formula; space group; method; remark; result
Fe2CoNi; R-3m; LDA; -; net magnetic moment μ 1.69 μB per atom
Ca6SnSiN2; Fm-3m; MACE-MPA-0 (machine-learned potential); without LO-TO splitting; highest phonon wavenumber at q = 0 (without LO–TO splitting) 311 cm-1
hexagonal Co3Si2; P-6m2, No. 187; WC; -; "D(E) averaged from about 0.2 eV below to about 0.2 eV above E_F 0.901 states/eV per atom; DOS spin polarization near E_F -28.77 %; maximum spin magnetic moment on a single atom 0.614 μB"
rhombohedral MgSnCSe; R3m, No. 160; rSCAN; -; volume per atom 21.8 Å^3/atom